Simulation summary

At the revPBE+D3 level, dimolybdenum nitride [#141] shows a second-order elastic constant C33 of 437 GPa, a second-order elastic constant C44 of 53.3 GPa and a second-order elastic constant C66 of 162 GPa.